DFT results

Within DFT-PBEsol, the Na<sub>Ca</sub> defect in CaCsHF<sub>2</sub> (space group P4/mmm) (site fraction 1/6) is found to have an energy of substitution of 4.17 eV.
Pt substituting for Ag (next to 11 Ag and 1 Al) in Ag6Al (space group C2/m) (1 in 24) was studied in DFT-r2SCAN, where its energy of substitution equals -0.45 eV.
The Al<sub>Ge</sub> defect in Nb<sub>4</sub>GeC<sub>2</sub>Sb (space group P-6m2) (site fraction 1/4) was studied in PET-OMat-S (machine-learned potential), where its energy of substitution equals 0.34 eV.
The Na<sub>La</sub> defect in zircon-type lanthanum vanadate (site fraction 1/6) was studied in DFT-r2SCAN, where its energy of substitution equals 10.87 eV.
Within MS1, the Pb<sub>Ag</sub> defect in AgPd<sub>5</sub>Si (space group P4/mmm) (site fraction 1/4) (remark: doubtful: it includes the strain energy of another functional's geometry) is found to have an energy of substitution of -1.14 eV.
The Sb<sub>Sn</sub> defect (site 2 of 3) in Sn<sub>5</sub>Pd<sub>2</sub>Mg<sub>4</sub> (space group P2/m) (site fraction 1/15) was studied in DFT (LDA) (remark: doubtful: it includes the strain energy of another functional's geometry), where its energy of substitution equals 0.06 eV.
Pb substituting for Nb in D022 NbAl3 (space group I4/mmm) (1 in 9) was studied in DFT-PBEsol, where its energy of substitution equals 4.87 eV.
The Sb<sub>Nb</sub> defect in NbRb<sub>2</sub>Cl<sub>6</sub> (space group Fm-3m) (site fraction 1/4) was studied in DFT-HSE06, where its energy of substitution equals 1.28 eV.
Within r2SCAN+D3(BJ), the Sn<sub>Ga</sub> defect in Al<sub>2</sub>GaP<sub>3</sub> (space group P31m) (site fraction 1/6) is found to have an energy of substitution of 1.96 eV.
The Al<sub>Ge</sub> defect in PdGeSe<sub>3</sub> (space group C2/m) (site fraction 1/6) was studied in DFT-r2SCAN (remark: doubtful: it includes the strain energy of another functional's geometry), where its energy of substitution equals -0.79 eV.
Within SevenNet-0 (machine-learned potential), the La<sub>Y</sub> defect in FeYSi (space group P4/nmm) (site fraction 1/8) is found to have an energy of substitution of 0.23 eV.
The Ir<sub>In</sub> defect (site 1 of 2) in indium antimonide-IV (space group Cmcm) (site fraction 1/12) was studied in rev-vdW-DF2 (remark: doubtful: it includes the strain energy of another functional's geometry), where its energy of substitution equals 1.34 eV.